Computed values

TiVFe4Ge2 [R-3m], double counting: fixed, bands: r2scan, kelvin: 600 by r²SCAN+DMFT at 600 K with a fixed double counting => relative change in resistivity for a tenfold reduction in the assumed scattering rate 35 %, κel (DMFT, PM phase, T = 600 K) 2.6 W m⁻¹ K⁻¹
BCo2Ni [Pnma], double counting: fixed, bands: r2scan, kelvin: 600 by r²SCAN+DMFT at 600 K with a fixed double counting => relative change in resistivity for a tenfold reduction in the assumed scattering rate 29 %, κel (DMFT, PM phase, T = 600 K) 18.5 W m⁻¹ K⁻¹
BaHO2Ti [P4/mmm], double counting: following, bands: r2scan, kelvin: 600 by r²SCAN+DMFT at 600 K => relative change in resistivity for a tenfold reduction in the assumed scattering rate 40 %, κel (DMFT, PM phase, T = 600 K) 6.1 W m⁻¹ K⁻¹
Fe3Mg2N8Si3 [P1], double counting: fixed, bands: r2scan, kelvin: 600 by r²SCAN+DMFT at 600 K with a fixed double counting => relative change in resistivity for a tenfold reduction in the assumed scattering rate 17 %, S²σ (paramagnetic, DMFT, T = 600 K) 0.2 μW/(cm K²), κel (DMFT, PM phase, T = 600 K) 0.9 W m⁻¹ K⁻¹
Co2Fe3NiSi2 [P-4m2] by r²SCAN+DMFT at 600 K with a fixed double counting => relative change in resistivity for a tenfold reduction in the assumed scattering rate 4 %, S²σ (paramagnetic, DMFT, T = 600 K) 7.6 μW/(cm K²), κel (DMFT, PM phase, T = 600 K) 9.6 W m⁻¹ K⁻¹
FeZn3 [Pm-3m], j: 0.65, double counting: fixed, bands: r2scan, kelvin: 600 by r²SCAN+DMFT at 600 K with J = 0.65 eV and a fixed double counting => relative change in resistivity for a tenfold reduction in the assumed scattering rate 50 %
V2Co3Sn2 [I4/mmm] by r²SCAN+DMFT at 600 K with a fixed double counting => relative change in resistivity for a tenfold reduction in the assumed scattering rate 52 %
Mn3NSb [P-4m2], j: 1.2, double counting: fixed, bands: r2scan, kelvin: 600 by r²SCAN+DMFT at 600 K with J = 1.2 eV and a fixed double counting => relative change in resistivity for a tenfold reduction in the assumed scattering rate 12 %, κel (DMFT, PM phase, T = 600 K) 1.4 W m⁻¹ K⁻¹
Co3MnY2 [R-3m], double counting: fixed, bands: r2scan, kelvin: 600 by r²SCAN+DMFT at 600 K with a fixed double counting => relative change in resistivity for a tenfold reduction in the assumed scattering rate 18 %, S²σ (paramagnetic, DMFT, T = 600 K) 0.0 μW/(cm K²), κel (DMFT, PM phase, T = 600 K) 12.4 W m⁻¹ K⁻¹
Ga2GeLa3O27Sr6V6 [P-31m], double counting: following, bands: r2scan, kelvin: 600 by r²SCAN+DMFT at 600 K => relative change in resistivity for a tenfold reduction in the assumed scattering rate 37 %, κel (DMFT, PM phase, T = 600 K) 1.9 W m⁻¹ K⁻¹
Co12CuMnSn7Zr7 [F-43m], double counting: fixed, bands: r2scan, kelvin: 600 by r²SCAN+DMFT at 600 K with a fixed double counting => relative change in resistivity for a tenfold reduction in the assumed scattering rate 5 %, S²σ (paramagnetic, DMFT, T = 600 K) 9.8 μW/(cm K²), κel (DMFT, PM phase, T = 600 K) 2.1 W m⁻¹ K⁻¹
Zr2Co6B [Fm-3m] by r²SCAN+DMFT at 600 K with a fixed double counting => relative change in resistivity for a tenfold reduction in the assumed scattering rate 79 %
Co2Pt [Cmcm], double counting: fixed, bands: r2scan, kelvin: 600 by r²SCAN+DMFT at 600 K with a fixed double counting => relative change in resistivity for a tenfold reduction in the assumed scattering rate 33 %, κel (DMFT, PM phase, T = 600 K) 43.1 W m⁻¹ K⁻¹
perovskite CaIrO3, double counting: following, bands: r2scan, kelvin: 600 by r²SCAN+DMFT at 600 K => relative change in resistivity for a tenfold reduction in the assumed scattering rate 56 %
BaCrO6SrW [F-43m], double counting: following, bands: r2scan, kelvin: 600 by r²SCAN+DMFT at 600 K => relative change in resistivity for a tenfold reduction in the assumed scattering rate 15 %, S²σ (paramagnetic, DMFT, T = 600 K) 0.4 μW/(cm K²), κel (DMFT, PM phase, T = 600 K) 3.6 W m⁻¹ K⁻¹
Fe3GeTe2 [P6_3/mmc], double counting: fixed, bands: r2scan, kelvin: 600 by r²SCAN+DMFT at 600 K with a fixed double counting => relative change in resistivity for a tenfold reduction in the assumed scattering rate 6 %, κel (DMFT, PM phase, T = 600 K) 5.5 W m⁻¹ K⁻¹
CsFe8K2Te8 [Cm] by r²SCAN+DMFT at 600 K with a fixed double counting => relative change in resistivity for a tenfold reduction in the assumed scattering rate 1 %, S²σ (paramagnetic, DMFT, T = 600 K) 0.1 μW/(cm K²), κel (DMFT, PM phase, T = 600 K) 1.5 W m⁻¹ K⁻¹
Rh2VO6 [P42/mnm], double counting: following, bands: r2scan, kelvin: 600 by r²SCAN+DMFT at 600 K => relative change in resistivity for a tenfold reduction in the assumed scattering rate 63 %
Al3MnNi2 [Cmmm] by r²SCAN+DMFT at 600 K with a fixed double counting => relative change in resistivity for a tenfold reduction in the assumed scattering rate 67 %
CoErGe [P-62m], j: 1.0, double counting: fixed, bands: r2scan, kelvin: 600 by r²SCAN+DMFT at 600 K with J = 1 eV and a fixed double counting => relative change in resistivity for a tenfold reduction in the assumed scattering rate 53 %
CoLaSn [P4/nmm], double counting: fixed, bands: r2scan, kelvin: 600 by r²SCAN+DMFT at 600 K with a fixed double counting => relative change in resistivity for a tenfold reduction in the assumed scattering rate 44 %, κel (DMFT, PM phase, T = 600 K) 7.5 W m⁻¹ K⁻¹
Fe7Si6 [R-3], double counting: fixed, bands: r2scan, kelvin: 600 by r²SCAN+DMFT at 600 K with a fixed double counting => relative change in resistivity for a tenfold reduction in the assumed scattering rate 1 %, S²σ (paramagnetic, DMFT, T = 600 K) 1.2 μW/(cm K²), κel (DMFT, PM phase, T = 600 K) 3.3 W m⁻¹ K⁻¹
MnFeSi2 [P21], double counting: fixed, bands: r2scan, kelvin: 600 by r²SCAN+DMFT at 600 K with a fixed double counting => relative change in resistivity for a tenfold reduction in the assumed scattering rate 35 %, κel (DMFT, PM phase, T = 600 K) 4.9 W m⁻¹ K⁻¹
AsCo7 [P-6m2], double counting: fixed, bands: r2scan, kelvin: 600 by r²SCAN+DMFT at 600 K with a fixed double counting => relative change in resistivity for a tenfold reduction in the assumed scattering rate 38 %, S²σ (paramagnetic, DMFT, T = 600 K) 0.0 μW/(cm K²), κel (DMFT, PM phase, T = 600 K) 21.9 W m⁻¹ K⁻¹
Au3Mg2MnSb3 [Imm2], double counting: fixed, bands: r2scan, kelvin: 600 by r²SCAN+DMFT at 600 K with no U on the anions and a fixed double counting => relative change in resistivity for a tenfold reduction in the assumed scattering rate 18 %, κel (DMFT, PM phase, T = 600 K) 5.8 W m⁻¹ K⁻¹
FeLiMnN4Si [I-4], double counting: fixed, bands: r2scan, kelvin: 600 by r²SCAN+DMFT at 600 K with a fixed double counting => relative change in resistivity for a tenfold reduction in the assumed scattering rate 7 %, κel (DMFT, PM phase, T = 600 K) 5.6 W m⁻¹ K⁻¹
FeGe3Mn4 [P-31m] by r²SCAN+DMFT at 600 K with a fixed double counting => relative change in resistivity for a tenfold reduction in the assumed scattering rate 2 %, S²σ (paramagnetic, DMFT, T = 600 K) 0.0 μW/(cm K²), κel (DMFT, PM phase, T = 600 K) 7.1 W m⁻¹ K⁻¹
Co8Fe4Ga3Ge [R-3m] by r²SCAN+DMFT at 600 K with a fixed double counting => relative change in resistivity for a tenfold reduction in the assumed scattering rate 8 %, S²σ (paramagnetic, DMFT, T = 600 K) 3.2 μW/(cm K²), κel (DMFT, PM phase, T = 600 K) 8.8 W m⁻¹ K⁻¹
NiO2Pt [R-3m], u: 6.0, double counting: following, bands: r2scan, kelvin: 600 by r²SCAN+DMFT at 600 K with U = 6 eV => relative change in resistivity for a tenfold reduction in the assumed scattering rate 84 %
NaCu3O4 [Pm-3n], double counting: following, bands: r2scan, kelvin: 600 by r²SCAN+DMFT at 600 K => relative change in resistivity for a tenfold reduction in the assumed scattering rate 43 %, κel (DMFT, PM phase, T = 600 K) 8.2 W m⁻¹ K⁻¹
L12 Co3Pt, u: 6.9, double counting: fixed, bands: r2scan, kelvin: 600 by r²SCAN+DMFT at 600 K with U = 6.9 eV and a fixed double counting => relative change in resistivity for a tenfold reduction in the assumed scattering rate 38 %, κel (DMFT, PM phase, T = 600 K) 49.7 W m⁻¹ K⁻¹
Al4Fe17Ga4V7 [I4/mmm], double counting: fixed, bands: r2scan, kelvin: 600 by r²SCAN+DMFT at 600 K with a fixed double counting => relative change in resistivity for a tenfold reduction in the assumed scattering rate 26 %, κel (DMFT, PM phase, T = 600 K) 1.6 W m⁻¹ K⁻¹